Sc2Cu3Ga [R-3m] by HSE06 hybrid DFT → DOS within ~0.4 eV of E_F 0.486 states/eV per atom
TbMg [Pm-3m] by LDA+U → magnetization M 3.16 Bohr magnetons per atom
Sc2Ba2O5 [P4/mmm], Sr dopant on a Ba site (8-fold site), 1 in 8 by GW (G0W0@HSE06) → calculated largest gap near E_F 3.331 eV, calculated gap between the highest occupied and lowest unoccupied levels 3.331 eV
CuRh2Si [Fm-3m], Zn dopant on a Cu site, 1 in 8 by r2SCAN meta-GGA → a-axis length 5.845 Å, ⟨d⟩ from the doped site to its 8 NNs 2.524 Å, per-atom volume change ΔV/V_0 0.293 %
Sn4AgSb5 [I4/mmm], neutral Sb vacancy (next to 4 Ag and 2 Sn), 50-atom cell by vdW-DF → DOS within ~0.4 eV of E_F 0.493 states/eV per atom
NiMnIn2O6 [P21/c], (010) surface, 5.3 Å film by r2SCAN+rVV10 → magnetization M 0.50 Bohr magnetons per atom
In2Au5 [C2/c], (001) surface, 11.3 Å film by HISS → calculated E_g 0.00 eV
SnAg3 [Imm2], (100) surface, 7.8 Å film by HSE06 hybrid DFT → DOS within ~0.2 eV of E_F 0.267 states/eV per atom
GaZnPdRh [P4mm], (110) surface, 6.4 Å film by r2SCAN meta-GGA → work function Φ 4.70 eV
MoNb5 [Cmmm], (010) surface, 13.7 Å film by DFT (PBEsol) → DOS within ~0.2 eV of E_F 1.152 states/eV per atom
Zn8S4Se3Te [P3m1], neutral S vacancy (site 3 of 4), 48-atom cell by HSE06 hybrid DFT → average displacement of first-nearest-neighbor atoms away from the defect site -0.039 Å, greatest distance moved by any host atom 0.747 Å
TiEuO3Cl [C2/m], (110) surface, 10.7 Å film by HSE06 hybrid DFT (remark: doubtful) → E_vac − E_CBM 4.93 eV
NaAlSe2 [I-42d], (110) surface, 11.7 Å film by HSE06 hybrid DFT → ionisation energy 6.20 eV
Sn2Pd [Fm-3m] by r2SCAN meta-GGA → a-axis length 6.487 Å
BaPt2Ga2 [P4/nmm], (100) surface, 4.4 Å film by HSE06 hybrid DFT (remark: doubtful: it includes the strain energy of another functional's geometry) → specific surface energy 0.72 J/m2
AlGaIn4As6 [Pm], neutral H at an interstitial site, 24-atom cell, from the pure elements by DFT (PBEsol) → ΔE_f 1.22 eV
ordered Ga0.75Al0.25As0.5Sb0.5 [Cm], (010) surface, 10.5 Å film by r2SCAN meta-GGA → mean NN distance 2.496 Å, distance between the top and bottom atomic planes of the slab 9.211 Å, shortest interatomic distance 2.420 Å
Ga3Mg [Pm-3m], (111) surface, 9.5 Å film by WC (remark: doubtful: it includes the strain energy of another functional's geometry) → specific surface energy 0.61 J/m2
Pt4NiCu5 [C2/m], (100) surface, 13.0 Å film by r2SCAN meta-GGA → magnetization M 0.16 Bohr magnetons per atom
BiPdMg2 [P4/mmm] by r2SCAN+SOC → DOS within ~0.4 eV of E_F 0.351 states/eV per atom
Sr2CoTcO6 [I4/m], (100) surface, 10.9 Å film by HSE06 hybrid DFT (remark: not the ground state) → largest on-site spin moment 2.885 μ_B
H3GaNF3 [C2] by HSE06 hybrid DFT → calculated largest gap near E_F 7.559 eV, calculated gap between the highest occupied and lowest unoccupied levels 7.559 eV
In2AlAs3 [P-3m1], (10-10) surface, 16.9 Å film by r2SCAN meta-GGA (remark: doubtful: it includes the strain energy of another functional's geometry) → specific surface energy 0.61 J/m2
ordered HfS0.5Se1.25Te0.25 [Pm], Bi dopant on a Se site (site 4 of 5), 1 in 20 by r2SCAN+D3(BJ) → energy of substitution 3.17 eV